DFT results

rock-salt ZrC [No. 225] / TM / electronic density of states near the Fermi level (within about 0.4 eV): 0.156 states/eV per atom
La8GeP3Te4 [R-3m], I substituting for Te (site 1 of 2), 1 in 8 / DFT-PBEsol / electronic density of states near the Fermi level (within about 0.4 eV): 0.402 states/eV per atom
cubic SrCa₃Pt [No. 221], neutral Sr-on-Pt antisite (SrPt), calculated in a cell of 40 atoms / GAM / electronic density of states near the Fermi level (within about 0.4 eV): 0.720 states/eV per atom
tetragonal Y₃Ni₂Zn [No. 123], neutral missing Ni atom (VNi), calculated in a cell of 24 atoms / DFT-PBEsol / electronic density of states near the Fermi level (within about 0.4 eV): 0.752 states/eV per atom
HfMoSi [Pnma] / DFT-r2SCAN / electronic density of states near the Fermi level (within about 0.4 eV): 0.410 states/eV per atom
trigonal VWTaC₃ [No. 156], Cr-on-vanadium substitution (Cr_V), substituted fraction x = 1/4 / DFT-PBEsol / electronic density of states near the Fermi level (within about 0.4 eV): 0.476 states/eV per atom / spin polarisation of the electronic states near the Fermi level: 0.18 % / net spin magnetization integrated over the cell: 0.949 Bohr magnetons / maximum local spin moment: 0.959 Bohr magnetons
tetragonal MgPd₄In₃ [No. 139], Cd-on-Mg substitution (CdMg), substituted fraction x = 1/4 / DFT (LDA) / electronic density of states near the Fermi level (within about 0.4 eV): 0.348 states/eV per atom
tetragonal Sc₄Zn [No. 139], Cd-on-Zn substitution (CdZn), substituted fraction x = 1/5 / vdW-DF-cx / electronic density of states near the Fermi level (within about 0.4 eV): 1.524 states/eV per atom
NiAs-type AlP [No. 194], (11-20)-oriented surface, film 7.2 angstroms in thickness / DFT (LDA) / electronic density of states near the Fermi level (within about 0.4 eV): 0.242 states/eV per atom
trigonal Mg₃Y₃AuAgCu [No. 143], neutral native Ag interstitial (Agᵢ), calculated in a cell of 27 atoms / DFT-r2SCAN / electronic density of states near the Fermi level (within about 0.4 eV): 0.672 states/eV per atom
HfZr4Zn3 [P4/mmm] / DFT-r2SCAN (remark: doubtful: it relaxed to a cell whose proportions differ from the given one's by over 8%) / electronic density of states near the Fermi level (within about 0.4 eV): 0.745 states/eV per atom
orthorhombic Y₂PdAu₃Ga₄ [No. 21] / r²SCAN+SOC / electronic density of states near the Fermi level (within about 0.4 eV): 0.441 states/eV per atom
monoclinic Sn₂Si₅C [No. 6], B-on-C substitution (BC), substituted fraction x = 1/4 / DFT-r2SCAN / electronic density of states near the Fermi level (within about 0.4 eV): 0.169 states/eV per atom
trigonal HfTaNb [No. 156], vanadium-on-Nb substitution, substituted fraction x = 1/9 / MS1 / electronic density of states near the Fermi level (within about 0.4 eV): 1.243 states/eV per atom
AuIn8Bi2 [C2/m] / DFT-HSE06 / electronic density of states near the Fermi level (within about 0.4 eV): 0.347 states/eV per atom
orthorhombic CaPd₂Sn [No. 59], neutral Pd-on-Sn antisite (PdSn), calculated in a cell of 32 atoms / optB88-vdW / electronic density of states near the Fermi level (within about 0.4 eV): 0.421 states/eV per atom